Cs2 Ni3 S4 (space group P6₃/mmc), As replacing S (site 1 of 2), 1 in 16; r2SCAN; substitutional energy: 1.54 eV
Al2 As6 B1 Ga3 (space group P1), Ge replacing Al (site 1 of 2), 1 in 4; PBEsol; substitutional energy: 1.39 eV
Sr4 Zn1 (space group I4/mmm), Li replacing Zn, 1 in 5; PBEsol; substitutional energy: 0.33 eV
Ga4 Y3 Zn2 (space group C2/m), In replacing Ga (next to 2 Ga and 1 Zn), 1 in 12; PBEsol; substitutional energy: 0.55 eV
Cd3HgZn2S6 (space group P3m1), In substituting for Cd (site 1 of 3), 1 in 12; HSE06 (remark: doubtful: it includes the strain energy of another functional's geometry); substitutional energy: 1.16 eV
CuAl2O4 (space group I41/amd), Si substituting for Al, 1 in 8; SevenNet-l3i5 (machine-learned potential); substitutional energy: 0.11 eV
Ag3 Cu2 (space group P4/mmm), Zn replacing Ag (next to 12 Ag), 1 in 24; PBEsol (remark: doubtful); substitutional energy: -0.21 eV
In2Ga5Sb7 (space group P1), Sn substituting for Sb (site 5 of 7), 1 in 14; AM05 (remark: doubtful: it includes the strain energy of another functional's geometry); substitutional energy: 0.60 eV
aluminum diboride (space group P6/mmm), As replacing Al, 1 in 18; MS0 (remark: doubtful: it includes the strain energy of another functional's geometry); substitutional energy: 2.64 eV
Ga3 In5 Se6 Te2 (space group P1), Bi replacing Se (site 3 of 6), 1 in 12; HSE06+D3(BJ) (remark: doubtful: it includes the strain energy of another functional's geometry); substitutional energy: 2.34 eV
Ba1 K2 O4 Pt1 (space group I4̄m2), Sb replacing Pt, 1 in 4; PET-OMAD-S (machine-learned potential); substitutional energy: -3.07 eV
YScRhNi (space group F-43m), Zr substituting for Sc, 1 in 8; PBEsol; substitutional energy: 0.30 eV
ZrTiSn (space group P4/nmm), Na substituting for Zr, 1 in 8; r²SCAN+rVV10+SOC (remark: doubtful: it includes the strain energy of another functional's geometry); substitutional energy: 2.01 eV
In3 Pt2 (space group P3̄m1), Cu replacing In (6-fold site), 1 in 18; PBEsol (remark: doubtful); substitutional energy: 0.77 eV
Fe11Si5 (space group Pm-3m), Cd substituting for Fe (next to 8 Fe), 1 in 22; PBEsol; substitutional energy: 2.48 eV
magnesium orthogermanate (space group Fd3̄m), Si replacing O, 1 in 32; r2SCAN; substitutional energy: 10.27 eV
In3 Pd2 (space group P3̄m1), Ag replacing Pd, 1 in 12; SevenNet-0 (machine-learned potential); substitutional energy: 1.10 eV
ilmenite-type MgGeO3 (space group R-3), Mn substituting for Mg, 1 in 8; HSE06 (remark: doubtful: it includes the strain energy of another functional's geometry); substitutional energy: 2.00 eV
Fe1 Ir2 Pt1 (space group I4̄m2), Ru replacing Fe, 1 in 8; PBEsol; substitutional energy: 0.35 eV
A15 Mo₃Sn, Lu replacing Sn, 1 in 8; PBEsol; substitutional energy: 1.25 eV
Ga1 Sb1 Se2 Te1, As replacing Se (2-fold site) in a sheet, 1 in 8; LDA (remark: doubtful: it includes the strain energy of another functional's geometry); substitutional energy: 1.21 eV
Y2Pt3AuAl4 (space group P-4m2), Ni substituting for Pt (4-fold site), 1 in 12; r2SCAN; substitutional energy: 1.40 eV
body-centered cubic sodium, Zr substitutional, 1 in 32; PBEsol (remark: doubtful); substitutional energy: 3.28 eV
Ca3 Ge4 Pt2 Rh2 (space group C2/m), Si replacing Ge (3-fold site), 1 in 12; HSE06; substitutional energy: -0.16 eV